{"formula": "orthorhombic PdCu₅V₂", "sg": "C222", "xc": "optB86b-vdW", "remark": "not the ground state; doubtful: it includes the strain energy of another functional's geometry", "excess enthalpy over a mechanical mixture of I4/mmm VPd₃ and I4/mmm VCu₃ [meV/atom]": 13.84}
{"formula": "orthorhombic Pd₂CuV", "sg": "F222", "xc": "MACE-MPA-0 (machine-learned potential)", "remark": "doubtful: the cell and its end members may not have kept one structure", "excess enthalpy over a mechanical mixture of I4/mmm VPd₃ and I4/mmm VCu₃ [meV/atom]": -37.45}
{"formula": "V2Cu3Pd3", "sg": "C222", "xc": "optB86b-vdW", "remark": "not the ground state; doubtful: it includes the strain energy of another functional's geometry", "excess enthalpy over a mechanical mixture of I4/mmm VPd₃ and I4/mmm VCu₃ [meV/atom]": -51.05}